{"formula": "amorphous InGaZnO4 cooled from the melt at 3 K/ps", "case": "O atom (bonded to 2 In and 1 Ga; 3.57 Å from the defect) at an O vacancy holding two H (charge +2; as one H on metal and a hydroxyl; the missing O was bonded to 2 In and 1 Ga; nearest metals Ga at 1.9 Å, In at 2.0 Å, In at 2.3 Å, Ga at 3.3 Å and Zn at 3.6 Å)", "xc": "LAK on r²SCAN geometries", "remark": "such values missed their lab check; a learned potential made the glass", "¹⁷O C_Q [MHz]": 3.80}
{"formula": "F-covered α-cristobalite SiO2(101) (4.9 F atoms/nm²)", "case": "recoil ejection of F from the surface, kick along the outward normal to the F atom, which has 1 F-Si bond to the surface and is outermost, 1.63 nm² cell at 0 K, one trajectory after a recoil of 8.315 eV", "xc": "r²SCAN molecular dynamics", "local magnetic moment in the atomic spheres of the F at 6.14 fs [Bohr magnetons]": 0.00, "local magnetic moment in the atomic spheres of the F at 13.64 fs [Bohr magnetons]": 0.00, "local magnetic moment in the atomic spheres of the F at 23.45 fs [Bohr magnetons]": 0.41, "local magnetic moment in the atomic spheres of the F at 33.95 fs [Bohr magnetons]": 0.58, "local magnetic moment in the atomic spheres of the F at 49.29 fs [Bohr magnetons]": 0.60, "local magnetic moment in the atomic spheres of the F at 66.99 fs [Bohr magnetons]": 0.62}